## amorphous Ga2O3 (a-Ga2O3), O atom (bonded to 3 Ga at 1.84 to 1.95 Å), melt-quench model no. 1, without defects
r2SCAN with semicore states results
remark: such values missed their lab check; a learned potential made the glass
quadrupole coupling C_Q of ¹⁷O: 5.61 MHz

## electron-induced loss of a singly charged hydrogen cation from gas-phase HNC leaving neutral CN and 2 free electrons, parent molecule: hydrogen isocyanide
r2SCAN-D4//ωB97X-D3(BJ) results
thermochemical threshold energy at 0 K: 18.30 eV